Simulation summary

1. surface reaction IrF_ad → Ir_ad + F_ad on N/Ir(111) (N precoverage 3.9 atoms nm⁻²), supercell area of 1.03 nm²: harmonic transition-state theory on rev-vdW-DF2 (remark: this method missed its lab check on clean surfaces' barriers) log10 of the forward rate constant in s⁻¹ (200 °C) -3.0, log10 of the forward rate constant in s⁻¹ (300 °C) -0.3, log10 of the forward rate constant in s⁻¹ (400 °C) 1.6, log10 of the backward rate constant in s⁻¹ (300 °C, per site at unit coverages) 9.9
2. reaction Ni(CH3NC(CH3)NCH2)* → Ni* + CH3NC(CH3)NCH2* on Ni/Si-terminated NiSi(010) (axes b < a < c): harmonic transition-state theory on RPBE//rev-vdW-DF2 (remark: the barrier may be far too high, as the top wasn't joined to the reactant; no saddle, as the path falls straight to the products) log10 of the forward rate constant in s⁻¹ (200 °C) 6.7, log10 of the forward rate constant in s⁻¹ (300 °C) 7.6, log10 of the forward rate constant in s⁻¹ (400 °C) 8.2, log10 of the backward rate constant in s⁻¹ (300 °C, per site at unit coverages) 8.7
3. reaction Ru(CH2CHCHCH2)(PhEt)* → Ru(cyclo[C(CHCH3)CHCHCHCHCH])(CH2CHCHCH2)* + H* on Ru(0001) precovered with 7.5 CO per nm², 1.59 nm² cell, PhEt: ethylbenzene: harmonic transition-state theory on optB88-vdW//rev-vdW-DF2 (remark: the same calculation in rev-vdW-DF2 missed its lab check on clean surfaces' barriers; an adsorbate's ring lies on the surface, and has nearly left its metal; an adsorbed state may be short-lived; may be too fast, as any rise to the separated fragments isn't counted) log10 of the forward rate constant in s⁻¹ (200 °C) 6.4, log10 of the forward rate constant in s⁻¹ (300 °C) 7.6, log10 of the forward rate constant in s⁻¹ (400 °C) 8.5
4. reaction Al(N(CH3)2)2(Cp)* → Al(N(CH3)2)2* + (Cp)* on Al/Cu-terminated η2-CuAl(001) (axes b < c < a): harmonic transition-state theory on optB88-vdW//rev-vdW-DF2 (remark: the same calculation in rev-vdW-DF2 missed its lab check on barriers; an adsorbate's ring lies on the surface, and has nearly left its metal; the barrier may be too low, as DFT didn't follow the whole path) log10 of the forward rate constant in s⁻¹ (200 °C) 5.4, log10 of the forward rate constant in s⁻¹ (300 °C) 7.0, log10 of the forward rate constant in s⁻¹ (400 °C) 8.2
5. the reaction Rh(EtCp)(chd)* → Rh(cyclo[C(CHCH3)CHCHCHCH])(chd)* + H* on Rh(211) precovered with 11.2 H per nm², 1.78 nm² cell, chd: 1,3-cyclohexadiene: harmonic transition-state theory on rev-vdW-DF2 (remark: this method missed its lab check on clean surfaces' barriers; may be too fast, as any rise to the separated fragments isn't counted) log10 of the forward rate constant in s⁻¹ (200 °C) 8.3, log10 of the forward rate constant in s⁻¹ (300 °C) 9.1, log10 of the forward rate constant in s⁻¹ (400 °C) 9.6, log10 of the reaction probability per collision from the gas (300 °C, if the layer doesn't block it) 0.0
6. reaction AlH(Me-amd)* → Al(Me-amd)* + H* on Al/Cu-terminated θ-CuAl2(101), Me-amd: N,N'-dimethylacetamidinate: harmonic transition-state theory on r2SCAN+rVV10//rev-vdW-DF2 (remark: the same calculation in rev-vdW-DF2 missed its lab check on barriers) log10 of the forward rate constant in s⁻¹ (200 °C) 11.9, log10 of the forward rate constant in s⁻¹ (300 °C) 12.0, log10 of the forward rate constant in s⁻¹ (400 °C) 12.1, log10 of the backward rate constant in s⁻¹ (300 °C, per site at unit coverages) 9.6
7. the reaction Al(CH3CH(CH2)CH3)Cl2* → AlCl2* + CH3CH(CH2)CH3* on Al-terminated NiAl(100): harmonic transition-state theory on RPBE//rev-vdW-DF2 (remark: the barrier may be far too high, as the top wasn't joined to the reactant; no saddle, as the path falls straight to the products) log10 of the forward rate constant in s⁻¹ (200 °C) 6.3, log10 of the forward rate constant in s⁻¹ (300 °C) 7.4, log10 of the forward rate constant in s⁻¹ (400 °C) 8.2, log10 of the backward rate constant in s⁻¹ (300 °C, per site at unit coverages) 6.9, log10 of the reaction probability per collision from the gas (300 °C) 0.0
8. decomposition of adsorbed CCHCCC to adsorbed CCHCC and adsorbed atomic carbon on Al/Ru-terminated RuAl(110): harmonic transition-state theory on rev-vdW-DF2 (remark: this method missed its lab check on barriers) log10 of the forward rate constant in s⁻¹ (200 °C) 2.3, log10 of the forward rate constant in s⁻¹ (300 °C) 4.2, log10 of the forward rate constant in s⁻¹ (400 °C) 5.5, log10 of the backward rate constant in s⁻¹ (300 °C, per site at unit coverages) -0.2
9. reaction WO2Cl2* + Si* → WO2Cl* + SiCl* on Si-terminated tetragonal WSi2(112) precovered with 12.9 O per nm², supercell area of 1.24 nm²: harmonic transition-state theory on r2SCAN+rVV10//rev-vdW-DF2 (remark: the same calculation in rev-vdW-DF2 missed its lab check on clean surfaces' barriers; the surface itself rearranges; an adsorbed state may be short-lived; it may split as it lands; the layer rearranges into a higher form than its reference, and a lower one may exist; the barrier may be far too high, as the path may not begin at the reactant's lowest pose; may include a further rebuilding of the surface; only an estimate, as no saddle converged) log10 of the forward rate constant in s⁻¹ (200 °C, per site at unit coverages) -21.3, log10 of the forward rate constant in s⁻¹ (300 °C, per site at unit coverages) -15.6, log10 of the forward rate constant in s⁻¹ (400 °C, per site at unit coverages) -11.6
10. dissociation of adsorbed SiH<sub>3</sub>CH<sub>3</sub> into adsorbed CH<sub>3</sub> and SiH<sub>3</sub> on the Si-terminated (111) surface of C54 TiSi<sub>2</sub> carrying 8.8 Br atoms per nm², supercell area of 1.36 nm²: harmonic transition-state theory on r2SCAN+rVV10//rev-vdW-DF2 (remark: the same calculation in rev-vdW-DF2 missed its lab check on clean surfaces' barriers; the surface itself rearranges; an adsorbed state may be short-lived; the layer has a lower arrangement that the search missed; the search may have missed a lower arrangement of the layer; may include a further rebuilding of the surface; the layer is metastable; only an estimate, as no saddle converged) log10 of the forward rate constant in s⁻¹ (200 °C) -15.7, log10 of the forward rate constant in s⁻¹ (300 °C) -11.4, log10 of the forward rate constant in s⁻¹ (400 °C) -8.4
11. Si<sub>2</sub>H<sub>6</sub>* → SiH<sub>3</sub>SiH<sub>2</sub>* + H* on Mo(321) precovered with 6.3 I/nm², supercell area of 1.11 nm²: harmonic transition-state theory on r2SCAN+rVV10//rev-vdW-DF2 (remark: the same calculation in rev-vdW-DF2 missed its lab check on clean surfaces' barriers; the layer rearranges into a higher form than its reference, and a lower one may exist; an adsorbate has partly split; an adsorbed state may be short-lived; it may split as it lands; the saddle is mainly another motion than the bond's breaking) log10 of the forward rate constant in s⁻¹ (200 °C) 11.9, log10 of the forward rate constant in s⁻¹ (300 °C) 12.1, log10 of the forward rate constant in s⁻¹ (400 °C) 12.3
12. cyclo[CH<sub>2</sub>CH<sub>2</sub>CH<sub>2</sub>CH<sub>2</sub>CH<sub>2</sub>CH<sub>2</sub>]* → cyclo[CH<sub>2</sub>CH<sub>2</sub>CH<sub>2</sub>CH<sub>2</sub>CH<sub>2</sub>CH]* + H* step on tetragonal MoSi<sub>2</sub>(110) (Mo/Si termination): harmonic transition-state theory on RPBE//rev-vdW-DF2 (remark: the reactant is unbound in this method, so this means little) log10 of the forward rate constant in s⁻¹ (200 °C) 1.5, log10 of the forward rate constant in s⁻¹ (300 °C) 3.5, log10 of the forward rate constant in s⁻¹ (400 °C) 4.9